Ag2Cu, (0001)-oriented film, approximately 13 Å thick, {111} in cubic notation, with gold replacing the outermost silver by WC -> D(E) averaged from about 0.2 eV below to about 0.2 eV above EF 0.289 states/eV per atom